Calculated properties

Compound	Space group	Case	Theory	Remark	Result
rhombohedral Bi2Te3	-	Mn_Bi, on 1 of 14 sublattice sites	AM05+U+SOC	doubtful: the moment doesn't fit the electron count, so bands are partly filled on this k-mesh	total spin moment ms of the cell 4.485 μ_B; maximum local spin moment 4.502 μ_B; highest atom-resolved orbital moment mL in absolute value 0.019 μ_B
WO3	P-421m	Ge substituting for W, 1 in 8	r2SCAN	-	total spin moment ms of the cell 2 μ_B; maximum local spin moment 0.822 μ_B
tetragonal Li3O4U	I4/mmm	Vac_Li^0 (site 1 of 2), 40-site supercell	r2SCAN	-	total spin moment ms of the cell 4 μ_B; maximum local spin moment 0.995 μ_B
trigonal As3B4Ga2Sb3	P3m1	Vac_Sb^0 (site 3 of 3), 36-site supercell	LDA	doubtful	total spin moment ms of the cell 0.125 μ_B; maximum local spin moment 0.024 μ_B
scheelite-type YVO4	I41/a	neutral Y vacancy, 24-atom cell	PBEsol	-	total spin moment ms of the cell 3 μ_B; maximum local spin moment 0.340 μ_B
orthorhombic O6Ti2V	C222	In_V, on 1 of 4 sublattice sites	HISS	-	total spin moment ms of the cell 2 μ_B; maximum local spin moment 1.564 μ_B
monoclinic Cd5S2Se3	Cm	Al_Cd (site 4 of 5), on 1 of 15 sublattice sites	PBE0	doubtful	total spin moment ms of the cell 0.000 μ_B; maximum local spin moment 0.000 μ_B
AgCoF4	Cmmm	Sn substituting for Co, 1 in 4	r²SCAN+rVV10	not the ground state	total spin moment ms of the cell 11 μ_B; maximum local spin moment 3.002 μ_B
cubic Cs2F6Si	Fm-3m	Sb_Si, on 1 of 4 sublattice sites	r2SCAN	-	total spin moment ms of the cell 1 μ_B; maximum local spin moment 0.166 μ_B
tetragonal AcClO	P4/nmm	Vac_Cl^0, 24-site supercell	mBJ	-	total spin moment ms of the cell 1 μ_B; maximum local spin moment 0.023 μ_B
orthorhombic Cl9Cs5Nb2S4	Immm	Ti_Nb, on 1 of 4 sublattice sites	r2SCAN	-	total spin moment ms of the cell 1 μ_B; maximum local spin moment 0.434 μ_B
monoclinic NbO4V	C2/c	Va_V^0, 24-site supercell	PBEsol+U	-	total spin moment ms of the cell 3 μ_B; maximum local spin moment 1.013 μ_B
trigonal Al3GaIn2P6	P3m1	Pb_In (site 1 of 2), on 1 of 6 sublattice sites	LDA	doubtful	total spin moment ms of the cell 0.019 μ_B; maximum local spin moment 0.002 μ_B
rhombohedral BaO3Ti	-	Sr_Ti, on 1 of 7 sublattice sites	PBEsol	-	total spin moment ms of the cell 1.997 μ_B; maximum local spin moment 0.139 μ_B
orthorhombic BeN2Si	-	Bi_Si, on 1 of 16 sublattice sites	r2SCAN	-	total spin moment ms of the cell 1 μ_B; maximum local spin moment 0.194 μ_B
scheelite-type GeO4Zr	-	W_Zr, on 1 of 4 sublattice sites	SOGGA	doubtful: the run may have ended in a false, metastable or unconverged electronic or spin state	total spin moment ms of the cell 1.999 μ_B; maximum local spin moment 1.450 μ_B
cubic BaSi2	P4332	Al_Si, on 1 of 32 sublattice sites	mBEEF	-	total spin moment ms of the cell 1 μ_B; maximum local spin moment 0.082 μ_B
Na2LiIrCl6	R3	neutral Cl vacancy (site 1 of 2), 40-atom cell	LDA	-	total spin moment ms of the cell 1 μ_B; maximum local spin moment 0.705 μ_B
rhombohedral In7Te10	R32	Fe_Te (site 5 of 5), on 1 of 20 sublattice sites	r²SCAN+rVV10	-	total spin moment ms of the cell 2 μ_B; maximum local spin moment 3.048 μ_B
monoclinic CdMgTe4Zn2	Pm	As_Te (next to 1 Cd, 2 Mg and 1 Zn), doped with 6.25% arsenic	HSE06	doubtful	total spin moment ms of the cell 1 μ_B
monoclinic AlGa2In3P6	Pm	Vac_In^0 (site 3 of 3), 24-site supercell	PBEsol+D3(BJ)	doubtful: the moment doesn't fit the electron count, so bands are partly filled on this k-mesh	total spin moment ms of the cell 0.842 μ_B; maximum local spin moment 0.139 μ_B
wurtzite-derived GeMgN2	-	Pd_Ge, on 1 of 8 sublattice sites	r2SCAN	-	total spin moment ms of the cell 1.999 μ_B; maximum local spin moment 0.806 μ_B
tetragonal F4K2Pd	P4/mmm	Vac_K^0, 28-site supercell	r2SCAN	-	total spin moment ms of the cell 1 μ_B; maximum local spin moment 0.201 μ_B
NaSr2RuO6	P21/c	neutral Na-on-Sr antisite, 40-atom cell	PBEsol	doubtful: the moment doesn't fit the electron count, so bands are partly filled on this k-mesh	total spin moment ms of the cell 2.223 μ_B; maximum local spin moment 0.321 μ_B